CsNaSe (space group P213) / PBE / net magnetization 0.00 Bohr magnetons per atom
TaMoC (space group P21212) / r²SCAN / net magnetization 0.00 Bohr magnetons per atom
Cs2HgGeF6 (space group Fm-3m) / r²SCAN / net magnetization 0.00 Bohr magnetons per atom
FeTiRuO6 (space group P21) / r2SCAN+U / net magnetization 0.00 Bohr magnetons per atom
Be3Ga2B2S9 (space group Cc) / r²SCAN / net magnetization 0.00 Bohr magnetons per atom
LiMnNbTe4 (space group I-4) / r²SCAN / net magnetization 0.00 Bohr magnetons per atom
BaSrNb2O6 (space group Fm-3m) / r²SCAN / net magnetization 0.00 Bohr magnetons per atom
CuVSe2 (space group I-42d) / r2SCAN+rVV10 / net magnetization 0.50 Bohr magnetons per atom
Li2VO2(AsO4) (space group Pna21) / r2SCAN+U / net magnetization 0.00 Bohr magnetons per atom
IrSbAs (space group P21/c) / r2SCAN+rVV10 / net magnetization 0.00 Bohr magnetons per atom
CuNi(TeO3)2 (space group P21/c) / r2SCAN+U (remark: the magnetic order is undecided) / net magnetization 0.00 Bohr magnetons per atom
Ca3TaSb5 (space group P63/mcm) / r²SCAN / net magnetization 0.00 Bohr magnetons per atom